First-principles data

Ir2ZrIn (space group I4/mmm) was studied in PBEsol+SOC, where its maximum phonon energy equals 31 meV.
vasilite (Pd16S7) was studied in r2SCAN meta-GGA, where its maximum phonon energy equals 48 meV.
Within PBEsol on HSE06 bands+SOC, conduction-band electrons in ordered ZnTe0.5Se0.5 (space group P-4m2) is found to have a maximum phonon energy of 29 meV.
Ag4Y3Ge4 (space group Immm) was studied in r2SCAN meta-GGA, where its maximum phonon energy equals 28 meV.
Within PBEsol+SOC, A15 HgZr3 is found to have a maximum phonon energy of 31 meV.
Ti5CN4 (space group Immm) was studied in r2SCAN meta-GGA, where its maximum phonon energy equals 85 meV.
PtB (space group P-3m1) was studied in PBEsol+SOC, where its maximum phonon energy equals 85 meV.
Within r2SCAN meta-GGA, GaMg (space group I41/a) is found to have a maximum phonon energy of 33 meV.
Within r2SCAN meta-GGA, epsilon-SnAg3 (space group Pmmn) is found to have a maximum phonon energy of 19 meV.
TaTi3N4 (space group Pm-3m) was studied in PBEsol+SOC, where its maximum phonon energy equals 83 meV.
Within r2SCAN meta-GGA, LaPtGe (space group I41md) is found to have a maximum phonon energy of 28 meV.
D03 WTa3 was studied in PBEsol+SOC, where its maximum phonon energy equals 23 meV.
Within r2SCAN meta-GGA, Co3VSc2 (space group R-3m) is found to have a maximum phonon energy of 39 meV.
Within r2SCAN meta-GGA, rutile iridium oxide is found to have a maximum phonon energy of 96 meV.
Within r2SCAN meta-GGA, Heusler SnPd2Sc (space group Fm-3m) is found to have a maximum phonon energy of 28 meV.
Within PBEsol+SOC, B20 GaPt is found to have a maximum phonon energy of 29 meV.
Within r2SCAN meta-GGA, InCu2La2 (space group P4/mbm) is found to have a maximum phonon energy of 20 meV.
pyrite-type copper ditelluride was studied in r2SCAN meta-GGA, where its maximum phonon energy equals 20 meV.
Within r2SCAN meta-GGA, AlMo6Ge (space group Pm-3) is found to have a maximum phonon energy of 44 meV.
ordered W0.75Mo0.25 (space group Fm-3m) was studied in r2SCAN meta-GGA, where its maximum phonon energy equals 31 meV.
YMgAlGe2 (space group P3m1) was studied in r2SCAN meta-GGA, where its maximum phonon energy equals 40 meV.
Within r2SCAN meta-GGA, Cu6AlGe (space group Pmm2) is found to have a maximum phonon energy of 39 meV.
Within r2SCAN meta-GGA, Sr3Ag2 (space group R-3) is found to have a maximum phonon energy of 15 meV.
Within PBEsol+SOC, Sn3NiBa (space group I4mm) is found to have a maximum phonon energy of 26 meV.